First-principles data

DD-RSH-CAM gives a selenium-for-arsenic substitution in ordered AlSb$_{0.125}$As$_{0.875}$ (F$\bar{4}$3m) (an ordered alloy, on the 24g site with 4 Al neighbours at a mean 2.47 Å) a d$_{min}$(Se–Al), q = +1 of 2.54 angstrom and a distance of the Se atom from the lattice site, charge +1 of 0.01 angstrom.